transition-state theory on optB88-vdW//r²SCAN+rVV10 gives the reaction C-H* + RuO4 → C-(RuO4·H)* at a full inhibitor layer of octylphosphonic acid (bound by OctPO3H2 + OH* → PC8H18O3* + H2O; 0.7 per nm²) on methylated amorphous SiO2 (a model of SiOCH), with 2.8 Si-CH3 and 1.4 OH per nm² (1.45 nm² cell, gas at 10 Pa) (remark: not checked against measurements; an unconfirmed saddle; one patch of a glass that a learned potential made; the slab may have a lower form; with estimated vibrations) a log10 k_fwd (k_fwd in s⁻¹, adsorbed reactant) at 250 °C of 1.2.